r²SCAN+rVV10 gives Ba₄Te₂SeS (P2/m, No. 10) an electron effective mass at 13° from the a axis of 0.41 m_0, an effective mass of electrons along the crystallographic b axis of 0.42 m_0 and a m_e* at 13° from the ab-plane normal of 0.43 m_0. r2SCAN gives Ti₄ZnC₂As (P-6m2, No. 187) a Bader partial charge averaged over Ti sites of 1.54 e, a Bader partial charge averaged over Zn sites of -0.90 e, a Bader partial charge averaged over C sites of -2.06 e and a Bader partial charge averaged over As sites of -1.13 e. r²SCAN+U+rVV10 gives TlCd2MnBr8 (P-1) a m* of holes at 20° from the normal to (100) of 1.4 m_0, an effective hole mass 11° away from the [011] direction of 2.1 m_0 and an effective hole mass 26° away from the [01−1] direction of 4.4 m_0. r2SCAN predicts that Sc₂CoCu (Fm-3m, No. 225) has a ħω_p (intraband, unscreened) of 3.35 eV, a lowest-energy plasmon of 13.41 eV, a localised surface plasmon Q factor (−ε_1/ε_2) for 633 nm light of 0.06, a solar absorptance of an opaque sample of 44 %, a visible light transmission (VLT) through a 10 nm film of 29 % and a mean imaginary dielectric constant ε₂ due to interband transitions at wavelengths of 800 to 2500 nm of 32.